step in which adsorbed RhCl(PF₃)₂ and adsorbed AlCl₂ react to give adsorbed Rh(PF₃)₂ and adsorbed AlCl₃ on Al/Rh-terminated RhAl(110) by harmonic transition-state theory on rev-vdW-DF2 (remark: this method missed its lab check on barriers) → log10(k<sub>rev</sub>/s⁻¹) at 300 °C, per site at unit coverages 7.4
Si, In<sub>Si</sub>–B<sub>Si</sub> center, charge -1, spin 1/2, about C3v symmetry, nucleus: Si with 4 Si at 2.36 to 2.39 Å, 3.54 Å from the atom with the most spin, mean of 3 alike by PBEsol on HSE06 geometries → spin density integrated over the atom's Voronoi cell 0.039 electrons
the hcp Ru(0001) / 3 atomic planes of Ta-terminated rock-salt TaN(111) / CsCl-type RuAl(110) junction, listed from the bottom up, matched at 21:16:11 surface cells, strained by up to 2.7%, each crystal's close-packed rows turned from the last one's by 11° then 11° by PBEsol + Landauer transport (remark: the same calculation in r2SCAN missed its lab check on sharp joins of pure metals; an idealized interface) → resistance-area product 1.81 fΩ m², mean electron reflection probability for incidence from the lower Ru 75.7 %, R̄ for electrons incident from the upper RuAl 70.5 %, area-normalised Landauer conductance, G/A 0.4034 ×10¹⁵ S/m²
SiC in #186, 4H structure, (0001) plane under equal biaxial tensile strain, unconstrained out of plane by DFT-PBEsol → mean in-plane Cauchy stress at a biaxial strain of 0.8% 4.62 GPa, mean in-plane Cauchy stress at a biaxial strain of 2% 11.0 GPa, mean in-plane Cauchy stress at a biaxial strain of 4% 20.2 GPa, mean in-plane Cauchy stress at a biaxial strain of 6% 27.7 GPa, mean in-plane Cauchy stress at a biaxial strain of 8% 33.7 GPa, mean in-plane Cauchy stress at a biaxial strain of 10% 38.4 GPa
amorphous phase of InGaZnO<sub>4</sub> (270 K/ps quench), Zn atom (bonded to 3 O; to 4 O without the defect; 2.58 Å from the defect) at an O vacancy (charge 0; the missing O was bonded to 1 In, 1 Ga and 2 Zn; nearest metals Ga at 1.7 Å, In at 1.8 Å, Zn at 2.5 Å, Zn at 2.6 Å and Ga at 3.4 Å) by HSE06 on r2SCAN geometries (remark: such values missed their lab check; a learned potential made the glass) → ⁶⁷Zn quadrupolar coupling constant C_Q 59.0 MHz
bimolecular gas-phase abstraction step OH + SiH<sub>2</sub>(CH<sub>3</sub>)<sub>2</sub> → H<sub>2</sub>O + SiH(CH<sub>3</sub>)<sub>2</sub> by PW6B95-D3(BJ)//ωB97X-D3(BJ) (remark: the same calculation in ωB97M-V missed its lab check on activation energies) → doublet TS enthalpy relative to isolated reactants (T = 298 K) -9.2 kJ mol⁻¹
transfer of one H atom from adsorbed cyclo[CH(CH<sub>2</sub>CH<sub>3</sub>)CH<sub>2</sub>CH<sub>2</sub>CH<sub>2</sub>CH<sub>2</sub>] to the surface, giving cyclo[C(CH<sub>2</sub>CH<sub>3</sub>)CH<sub>2</sub>CH<sub>2</sub>CH<sub>2</sub>CH<sub>2</sub>]*, on the silicon-terminated (111) facet of NiSi<sub>2</sub> by r2SCAN+rVV10//rev-vdW-DF2 (remark: the same calculation in rev-vdW-DF2 missed its lab check) → activation barrier relative to the adsorbed reactant 1.54 eV, saddle-point energy with respect to the gaseous reactant 1.00 eV
amorphous InGaZnO_x (In/Ga/Zn molar ratio 1/3/6), O atom (bonded to 1 In and 3 Zn; 3.87 Å from the defect) at interstitial H (charge +1; as a hydroxyl; nearest metals Zn at 2.2 Å, Zn at 2.4 Å, Zn at 2.4 Å, Ga at 2.6 Å and Zn at 2.8 Å) by DFT-r2SCAN (remark: not checked against measurements; a learned potential made the glass; includes a lasting rearrangement of the glass; without the cell's charged background, about 0.2 eV higher per unit of positive charge; with the core hole its sign may differ) → O 1s BE shift (initial state only) vs. mean O BE of the defect-free film -0.20 eV, initial-state oxygen 1s core-electron binding energy minus that of the same atom without the defect 0.02 eV
isolated neutral Zn–Hg atom pair, stationary Hg atom bombarded by Zn at the stated lab energy, classical treatment, repulsive wall only, lowest state found by scalar-relativistic r2SCAN (remark: not checked against measurements) → nuclear stopping cross section at 133 eV 235 eV Å², nuclear stopping cross section at 398 eV 452 eV Å², nuclear stopping cross section at 1326 eV 843 eV Å², nuclear stopping cross section at 3978 eV 1410 eV Å²
reaction Rh(CH2CHCHCH2)Cp(g) + 19 O3(g) → Rh(s) + 9 CO2(g) + 9/2 H2(g) + 19 O2(g) + H2O(g) by CCSD(T) with measured sublimation enthalpies → reaction enthalpy at 298 K -70.14 eV
V_O–N complex near the a-SiO<sub>2</sub>/a-InGaZnO<sub>4</sub> interface, model 2, in the amorphous InGaZnO<sub>4</sub>, 2.3 Å away from interface 1 by HISS (remark: one site in one model; a metastable level in HSE06; the glass itself may hold the carrier; the same calculation in HSE06 missed its lab check) → (0/-1) charge transition level above the VBM of amorphous InGaZnO<sub>4</sub> 2.57 eV
low-k organosilicate glass (SiCOH) with a 1:3 CH3:Si ratio (Si<sub>30</sub>C<sub>10</sub>O<sub>55</sub>H<sub>30</sub> supercell), reaction Si-CH3 + H2 → Si-H + CH4 of one molecule with one Si-CH3 bond, lowest located in a site search for this bond type by r2SCAN on r2SCAN+rVV10 geometries (remark: the same calculation in r2SCAN+rVV10 missed its lab check on reaction energies; the glass is a bond-switching model) → reaction energy (relative to the gas-phase molecule and pristine glass, by-product in the gas phase, negative if exothermic) -0.31 eV
MoOBr<sub>2</sub> adsorbed on Mo(110) already carrying 8.0 O adatoms per square nanometre, slab area 1.12 × 10⁻¹⁴ cm² per cell by RPBE//rev-vdW-DF2 (remark: the same calculation in rev-vdW-DF2 missed its lab check on clean surfaces) → adsorption energy E<sub>ads</sub> (negative = bound) -1.99 eV
isolated neutral N–O atom pair, lowest-energy state found, zero impact parameter, as a function of c.m. collision energy by scalar-relativistic LDA (remark: not checked against measurements) → classical turning point at 1000 eV 0.2321 Å, classical turning point at 3000 eV 0.1279 Å
clean tungsten (110) surface, reaction MoOCl4 → MoOCl3* + Cl* at a full inhibitor layer of trimethoxy(propyl)silane (bound by Si(nPr)(OMe)3 → SiC5H13O2* + CH2O* + ½ H2; 2.0 per nm²), 1.48 nm² of surface per supercell by r2SCAN+rVV10 (remark: not checked against measurements; a product has no bond to the surface, and might desorb; the inhibitors move aside, over an unknown barrier) → ΔE<sub>rxn</sub> (separated reactants → adsorbed products) -2.93 eV
pristine NiAl(110), C atom (bonded to 3 H and N; one of 8 alike) of intact adsorbed Hf(NMe2)4, at a coverage of 1.08/nm² by r2SCAN on r2SCAN+rVV10 geometries → ground-state Bader charge of C 0.28 e, Bader charge on C in the core-hole state, including the charge of the hole -0.80 e, core-hole-induced increase in the adsorbate's Bader electron count (overestimates CT) 0.46, range of initial-state C 1s core-level shifts among like atoms (max − min) 0.42 eV
InP (indium phosphide) in #216, antimony on an indium site at an antiphase domain boundary lying on (110), with an in-plane translation away from the ideal structure, q = 0 by HSE06 on r2SCAN geometries (remark: not checked against measurements; the reference site may not be converged) → ΔE<sub>seg</sub> (site adjacent to the fault plane, nearest position, negative = segregation favored) -0.534 eV
ferroelectric orthorhombic HfO<sub>2</sub>, Gd<sub>Hf</sub> defect by DFT-r2SCAN → minimum Gd–O interatomic distance in charge state +1 2.13 Å, displacement of Gd from the lattice site in charge state +1 0.25 Å, minimum Gd–O interatomic distance in charge state 0 2.17 Å, displacement of Gd from the lattice site in charge state 0 0.07 Å
perovskite polymorph of CaHfO<sub>3</sub>, biaxially strained (001) film, ε = +3%, space group P21/m by DFT-PBEsol (remark: not checked against measurements) → energy of the strained cell relative to the stress-free cell 117.7 meV per formula unit, ½(σ<sub>11</sub> + σ<sub>22</sub>) in the film plane (positive when tensile) 9.6 GPa
Si<sub>3</sub>N<sub>4</sub>/GaN structure with polar interfaces, N atom (bonded to 3 Si at 1.64 to 1.80 Å; 2.9 Å from the defect's centre; 4.3 Å into the amorphous Si3N4 from the interface at the Ga face (0001) of GaN) at an N vacancy (charge +1; 5.1 Å into the amorphous Si3N4 from the interface at the Ga face (0001) of GaN) in a stack by PBEsol ΔSCF on HSE06 geometries (remark: atoms' shifts narrowly missed their lab check; one small model of the interface; includes a wider rearrangement of the stack; atoms move off their sites; includes this model's interface dipole; not converged with the cell's size) → N 1s core-level shift (CLS) from the mean binding energy inside the GaN in the absence of the defect 0.65 eV, N 1s core-level shift in the initial-state approximation, relative to the average for atoms inside the GaN in the absence of the defect -0.02 eV
Pt(111)/w-Al<sub>0.67</sub>Sc<sub>0.33</sub>N(0001)/Pt(111) capacitor in short circuit, 8 cation planes thick, ordered alloy with zigzag chains of the rarer cation, fcc Pt strained to fit the film, abrupt single-domain model, with 1/3 N added for each outermost cation at its top interface, polarized away from the top interface, planes counted from the interface that the polarization points away from by r2SCAN+rVV10 (remark: not checked against measurements) → out-of-plane polar shift between the cation and anion sublattices at cation layer 7 0.50 Å, out-of-plane polar shift between the cation and anion sublattices at cation layer 8 0.55 Å
c-CeO<sub>2</sub>(110) (fluorite, Fm-3m, free-standing slab, 8 cation layers), NH<sub>3</sub> coverage of 1 per 42 Å² on each side by r2SCAN+rVV10 (remark: the same calculation in HSE06 missed its lab check; sensitive to the arrangement of H; the k-mesh can miss a band edge) → ionization energy from the bulk VBM averaged over both surfaces 4.89 eV
gas-phase DI channel e⁻ + HCS → 2e⁻ + CH⁺ + S by B2GP-PLYP-D3(BJ)//ωB97X-D3(BJ) (remark: not checked against measurements) → thermochemical threshold at 0 K 16.76 eV
isolated Si adatom on NH-terminated TiN(111) (1 ML NH on the sites of the next N layer) by RPBE (remark: the same calculation in r2SCAN+rVV10 missed its lab check on barriers; an idealized termination) → lowest-barrier direction's hop activation energy 0.745 eV
amorphous InGaZnO_x (In/Ga/Zn molar ratio 3/2/1), O atom (neighbours Ga at 1.87 Å (which has 3 O), In at 2.06 Å (6 O), In at 2.11 Å (6 O); 3.18 Å from the defect) at an O vacancy holding one H (charge -1; as H on metal; the missing O was bonded to 3 In and 1 Ga; nearest metals Ga at 1.6 Å, In at 1.7 Å, In at 2.3 Å, In at 2.5 Å and Ga at 3.7 Å) by r2SCAN ΔSCF (remark: not checked against measurements; a learned potential made the glass; it may ionize in a larger cell; metals trap two of the electrons, and in HSE06 such forms are almost never as stable as charge +1; without the cell's charged background, about 0.2 eV higher per unit of positive charge) → O 1s core-level shift (CLS) from the mean O binding energy in the pristine film -0.77 eV
AlMe2(OiPr) adsorbed on β-Si3N4(0001) with 6.0 NH2 and 6.0 NH per nm², coverage 0.67 per nm², intact by ωB97M-V//r2SCAN+rVV10 (remark: not checked against measurements; counts from the monomer, though the vapour can be largely dimers) → adsorption energy (negative if bound) -1.83 eV
amorphous InGaZnO_x (In/Ga/Zn molar ratio 1/4/1), O atom (neighbours Ga at 1.83 Å (which has 3 O), Ga at 1.86 Å (4 O), Zn at 1.99 Å (4 O); 2.99 Å from the defect) at an O vacancy (charge +1; the missing O was bonded to 3 Ga; nearest metals Ga at 1.8 Å, Ga at 2.4 Å, Ga at 2.8 Å, Ga at 2.9 Å and Ga at 3.1 Å) by HSE06 on r2SCAN geometries (remark: not checked against measurements; a learned potential made the glass; this form is never the stable one in HSE06) → isotropic component of the ¹⁷O hyperfine tensor -47.9 MHz, smallest-magnitude principal value of the ¹⁷O hyperfine tensor -36.3 MHz, principal value of A(¹⁷O) with the second-largest magnitude -37.1 MHz, largest-magnitude ¹⁷O A-tensor principal component -70.3 MHz
clean Si-Co-Si trilayer-terminated CoSi<sub>2</sub>(111), C atom (in C8H21N2Si; bonded to 2 H, N and C; one of 4 alike) of reacted SiH2(NEt2)2 (split into C8H21N2Si (on Co and Si) and H (on Co)), at a coverage of 0.91/nm² by r2SCAN ΔSCF on r2SCAN+rVV10 geometries (remark: its lab check passed, but had no case like this; other products may be lower) → C 1s core-level binding energy (CLBE, Fermi-level reference, aligned to one measured peak) 285.94 eV
single Au atom on suspended pristine single-layer 1H-WSe<sub>2</sub>, 2% biaxial tension applied by HSE06+rVV10 on r2SCAN+rVV10 geometries (remark: the same calculation in r2SCAN+rVV10 missed its lab check) → maximum binding energy over all sites, relative to the free atom (positive = bound) 0.82 eV, E<sub>TS</sub> (through-sheet penetration, free atom = 0) 1.84 eV
gas-phase dissociation InMe2(NMe3)⁺ → InMe2 + NMe3⁺ by ωB97M-V//ωB97X-D3(BJ) (remark: not checked against measurements) → ΔE of dissociation at 0 K 3.50 eV
reaction Ru(dmpd)2* → Ru(CH3C(CH)CHC(CH2)CH3)(dmpd)* + H* on Ru(0001) precovered with 7.5 NH per nm², 1.59 nm² cell, dmpd: 2,4-dimethylpentadienyl by optB88-vdW//rev-vdW-DF2 (remark: the same calculation in rev-vdW-DF2 missed its lab check on clean surfaces' barriers; the barrier may be too high, as the path starts above the reactants' lowest state) → activation barrier relative to the adsorbed reactant 0.84 eV, saddle-point energy with respect to the gaseous reactant 0.37 eV
surface-hydroxylated m-ZrO<sub>2</sub>(-111) (4.5 OH_br/nm²), Zr atom (in C2H7NOZr; bonded to O and N, and to 3 O of the surface) of the adsorbed product of the step (O)2Zr(NMe2)2* + H2O → (O)2Zr(NMe2)(OH)* + HNMe2 (earlier: Zr(NMe2)4 binds at O-H and loses NMe2 as HNMe2, then the grafted group loses NMe2 as HNMe2 to another O-H), at a coverage of 0.75/nm² by PBEsol ΔSCF on r2SCAN+rVV10 geometries (remark: its lab check passed, but had no case like this; the product may have lower forms; less sure for a transition metal in a compound) → Zr 3d5/2 relative binding energy (substrate line set to zero) -0.31 eV